Calculated properties

r2SCAN+rVV10 shifted to the HSE06 gap predicts that C13H21BrN2O [P-1, #2] has a refractive index at 589 nm (at 16° from b) of 1.58, a refractive index at 589 nm (at 42° from c) of 1.79 and a refractive index at 589 nm (at 27° from a) of 1.84.

DFT (r2SCAN) predicts that CuSrF4 [I4/mcm, #140] has a bulk over shear modulus of 2.67, a longitudinal sound speed of 5.01 km/s, a transverse sound speed of 2.51 km/s, a mean sound speed of 2.81 km/s, a Debye temperature of 346 K and a minimum lattice thermal conductivity of 0.95 W/(m K).

DFT (r2SCAN) gives Al19Ni5U3 [Cmcm, #63] a mean Bader charge (U) of 0.96 e, a mean Bader charge (Ni) of -3.65 e and a mean Bader charge (Al) of 0.81 e.

r2SCAN+U gives MnCuLa2Sr2O8 [Pmmm, #47] a states at the Fermi level per eV per atom of its element (Sr 4d) of 0.003, a states at the Fermi level per eV per atom of its element (La 5d) of 0.009, a states at the Fermi level per eV per atom of its element (La 4f) of 0.003, a states at the Fermi level per eV per atom of its element (Cu 3d) of 0.14, a states at the Fermi level per eV per atom of its element (Mn 3d) of 0.26 and a states at the Fermi level per eV per atom of its element (O 2p) of 0.044.

r2SCAN+U gives AuCoO2 [P63/mmc, #194] an energy above hull of 0.0 meV/atom, a density of 10.88 g/cm³ and a formation energy with spin-orbit coupling of -0.866 eV/atom.

DFT (r2SCAN) predicts that Pd9Te4 [P21/c, #14] has a width of hyperbolic range of 0.00 eV and a mean interband ε2 from 800 to 2500 nm of 50.

r2SCAN+rVV10 gives InCdNaCl6 [P-31c, #163] a field gradient Vzz (In) of 0.38 ×10²¹ V/m², a field gradient's asymmetry (In) of 0.00, a quadrupole coupling size (In) of 7.12 MHz, a highest NQR line (In) of 1.19 MHz, a field gradient Vzz (Cl) of -10.8 ×10²¹ V/m² and a field gradient's asymmetry (Cl) of 0.70.

r2SCAN+rVV10 gives CsInCl2 [C2/m] a mean electron effective mass of 0.85 electron masses.